DFT results

Formula & Space group & Case & Functional & Remark & Surface energy [J/m²] & experiment \\
\hline
In$_{2}$AlP$_{3}$ & No. 156 & (11-20) facet, film thickness 4.1 Å & PBE & - & 0.52 & - \\
CoCrSi$_{2}$ & No. 4 & (001) facet, film thickness 4.5 Å & PET-OMat-S (machine-learned potential) & - & 2.08 & - \\
C49-TiSi$_{2}$ & - & (001) facet, film thickness 7.1 Å & revPBE & doubtful: it includes the strain energy of another functional's geometry & 1.52 & - \\
AuAlSn$_{2}$ & No. 164 & (11-20) facet, film thickness 9.0 Å & PBE & doubtful: it includes the strain energy of another functional's geometry & 0.50 & - \\
CoFe & No. 74 & (001) facet, film thickness 15.9 Å & SevenNet-l3i5 (machine-learned potential) & - & 2.55 & - \\
Ag$_{2}$NiSn & No. 129 & (100) facet, film thickness 8.4 Å & LDA & doubtful: it includes the strain energy of another functional's geometry & 1.24 & - \\
MgO & Fm-3m & (110) surface, 4.5 Å film & LDA & - & 2.85 & MgO (Fm-3m): surface energy = 1.2 J/m² (298 K) \\
GaAlO$_{3}$ & No. 161 & (11-20) facet, film thickness 7.3 Å & PBEsol & - & 1.78 & - \\